Simulation summary

With ωB97X-D3(BJ), we obtain for the gas-phase TaH3I2···AlH3 adduct formed prior to ligand exchange to TaH4I and AlH2I (spin multiplicity 1) a Al-I distance (bond that the reaction forms) of 4.03 Å and a Al-I Mayer bond order (bond that the reaction forms) of 0.00.
Calculations on the product complex of the gas-phase ligand exchange SiH2I2 + Al(N(CH3)2)3 → SiH2IN(CH3)2 + Al(N(CH3)2)2I (spin multiplicity 1) with ωB97X-D3(BJ) yield a Al-I distance (bond that the reaction forms) of 2.49 Å and a Al-I Mayer bond order (bond that the reaction forms) of 1.16.